{"formula": "ordered VS1.5Te0.5", "sg": "P3m1", "case": "S_{Te}⁰ defect, relative to the pure elements, supercell of 24 atoms", "xc": "LDA", "remark": "doubtful: it includes the strain energy of another functional's geometry", "formation energy E_f [eV]": -1.57}
{"formula": "half-Heusler TiPtGe", "sg": "F-43m", "case": "neutral Ti-on-Pt antisite, 48-atom cell", "xc": "r2SCAN", "net spin magnetisation per cell [μB]": 4, "max. atomic spin moment ms [μB]": 1.102}
{"formula": "Co3Ge2", "sg": "P-6m2", "case": "(11-20)-oriented surface, 7.8 Å thick", "xc": "PBE", "workfunction [eV]": 4.80}
{"formula": "ZnMg2S3", "sg": "Immm", "case": "Cu_{Zn} defect, on 1 of 5 sublattice sites", "xc": "revPBE+D3", "remark": "doubtful: it includes the strain energy of another functional's geometry", "ΔE_sub [eV]": 2.02}
{"formula": "Al2InP2As", "sg": "P3m1", "case": "(11-20)-oriented surface, 6.0 Å thick", "xc": "HSEsol", "electron affinity [eV]": 4.84}
{"formula": "PdCs2Br4", "sg": "P4/mmm", "xc": "PW91", "calculated max. energy gap near EF [eV]": 1.658, "calculated gap between the highest occupied and lowest unoccupied levels [eV]": 1.388}
{"formula": "ordered Si1.5Ge1.5N4", "sg": "Pm", "case": "Se_{N} defect (site 2 of 8), doped with 6.25% selenium", "xc": "HSE06", "calculated max. energy gap near EF [eV]": 1.822, "net spin magnetisation per cell [μB]": 1, "max. atomic spin moment ms [μB]": 0.312}
{"formula": "Cu", "sg": "I4/mmm", "case": "V_{Cu}⁰ defect, -0.8% biaxial strain in the (001) plane, 27-atom supercell", "xc": "PBEsol", "remark": "doubtful", "electronic DOS in a window of about ±0.4 eV centered on the Fermi energy [states/eV per atom]": 0.307}
{"formula": "Ir6MoTi5", "sg": "Pm", "case": "V_{Ir}⁰ defect (site 4 of 6), relative to the pure elements, supercell of 24 atoms", "xc": "PET-OMAD-S (machine-learned potential)", "formation energy E_f [eV]": 2.35}
{"formula": "MoWTa", "case": "(100)-oriented slab, approximately 8 Å thick, indexed in the ordered unit cell, with Ti on the outermost Mo sites", "xc": "LDA", "electronic DOS in a window of about ±0.2 eV centered on the Fermi energy [states/eV per atom]": 1.040}
{"formula": "NbTiO4", "sg": "Cmmm", "xc": "WC", "calculated E_gap [eV]": 0.00}
{"formula": "SnCu2Ag", "sg": "Pmm2", "xc": "PET-OMat-S (machine-learned potential)", "Voigt–Reuss–Hill shear modulus [GPa]": 24.73, "E_Hill [GPa]": 67.99}
{"formula": "rock-salt HfN", "sg": "Fm-3m", "case": "neutral Hf vacancy, 32-atom cell", "xc": "PBEsol", "electronic DOS in a window of about ±0.4 eV centered on the Fermi energy [states/eV per atom]": 0.290}
{"formula": "zinc-blende GaN", "case": "(1 1 0)-oriented surface, 9.5 Å thick", "xc": "PBE0@PBE", "electron affinity [eV]": 3.52, "experiment": "GaN (P63mc): electron affinity = 4.06 eV (approximate)"}
{"formula": "rock-salt SrTe", "sg": "Fm-3m", "case": "(110) surface, 11.9 Å film", "xc": "RPBE", "remark": "doubtful: it includes the strain energy of another functional's geometry", "surface energy [J m⁻²]": 0.50}
{"formula": "Fe2B", "sg": "I4/mcm", "case": "(1 0 1)-oriented surface, 8.0 Å thick", "xc": "revPBE", "total magnetic moment per atom [μB per atom]": 1.25}